{"compound": "monoclinic In4CdZnSe8", "space_group": "C2", "method": "PBE", "remark": "doubtful", "m_h* (harmonic average over directions) [m₀]": 0.259}
{"compound": "InGa3O6", "space_group": "R3", "method": "PBEsol", "remark": "doubtful", "m_h* (harmonic average over directions) [m₀]": 1.524}